{"formula": "ordered Cs0.5Rb0.5YO2", "sg": "P-6m2", "xc": "DFT (r2SCAN)", "calculated Eg^dir [eV]": 3.812}
{"formula": "Rb2AuCuSe2", "sg": "C2/m", "case": "at the lattice parameters of Rb2AuCuTe2", "xc": "DFT (r2SCAN)", "calculated Eg^dir [eV]": 1.586}